Computed values

crystal & space group & theory & result \\
\hline
C$_{12}$H$_{16}$CdK$_2$N$_{12}$O$_{16}$ & C2/m & r2SCAN+rVV10 & average Bader volume per K atom 19.9 Å3; average Bader volume per Cd atom 14.6 Å3; average Bader volume per C atom 3.8 Å3; average Bader volume per O atom 17.1 Å3; average Bader volume per N atom 12.6 Å3; average Bader volume per H atom 1.9 Å3 \\
Fe3Si & Pm-3m & r2SCAN & average Bader volume per Fe atom 10.9 Å3; average Bader volume per Si atom 13.8 Å3 \\
antifluorite Li$_2$S & Fm$\bar{3}$m & r2SCAN & average Bader volume per Li atom 3.5 Å3; average Bader volume per S atom 39.0 Å3 \\
La$_2$TiVS$_6$ & P2$_1$/c & r2SCAN & average Bader volume per La atom 20.2 Å3; average Bader volume per Ti atom 9.0 Å3; average Bader volume per V atom 10.7 Å3; average Bader volume per S atom 25.2 Å3 \\
Ta3Ir4Al & P4/mmm & r2SCAN & average Bader volume per Ta atom 12.8 Å3; average Bader volume per Ir atom 19.8 Å3; average Bader volume per Al atom 4.2 Å3 \\
Ag$_5$ZnIn & P4/mmm & r2SCAN & average Bader volume per Ag atom 19.4 Å3; average Bader volume per Zn atom 13.4 Å3; average Bader volume per In atom 18.7 Å3 \\
YIr$_4$Si$_2$ & P4$_2$/mnm & r2SCAN & average Bader volume per Y atom 14.0 Å3; average Bader volume per Ir atom 18.8 Å3; average Bader volume per Si atom 10.2 Å3 \\
Rh$_4$PdPt$_5$ & P4/mmm & r2SCAN & average Bader volume per Rh atom 13.5 Å3; average Bader volume per Pd atom 14.1 Å3; average Bader volume per Pt atom 15.8 Å3 \\
Y2Co2Ag & Cmmm & r2SCAN & average Bader volume per Y atom 16.4 Å3; average Bader volume per Co atom 18.9 Å3; average Bader volume per Ag atom 29.8 Å3 \\
V$_3$O$_4$F$_2$ & P$\bar{1}$ & r2SCAN+U & average Bader volume per V atom 7.7 Å3; average Bader volume per O atom 12.4 Å3; average Bader volume per F atom 11.4 Å3 \\
Zr4N3 & I4/mmm & r2SCAN & average Bader volume per Zr atom 14.7 Å3; average Bader volume per N atom 12.7 Å3 \\
DyMn2Si2 & I4/mmm & r2SCAN & average Bader volume per Dy atom 15.7 Å3; average Bader volume per Mn atom 13.1 Å3; average Bader volume per Si atom 18.4 Å3 \\
Nb$_9$Te$_8$ & P1 & r2SCAN & average Bader volume per Nb atom 16.6 Å3; average Bader volume per Te atom 32.9 Å3 \\
NbWIr$_6$ & P4/mmm & r2SCAN & average Bader volume per Nb atom 11.1 Å3; average Bader volume per W atom 12.0 Å3; average Bader volume per Ir atom 15.7 Å3 \\
C$_2$H$_{14}$CuF$_8$N$_2$O$_4$V$_2$ & P$\bar{1}$ & r2SCAN+U+rVV10 & average Bader volume per F atom 13.8 Å3 \\
CaRhZn4 & F-43m & r2SCAN & average Bader volume per Ca atom 12.1 Å3; average Bader volume per Rh atom 22.3 Å3; average Bader volume per Zn atom 14.7 Å3 \\